1. Zn8Mg30Li2O39 (space group Cmmm): r²SCAN V/N 9.5 A^3/atom
2. KGa2AsS2 (space group P-4m2): r2SCAN+rVV10 K_0 49 GPa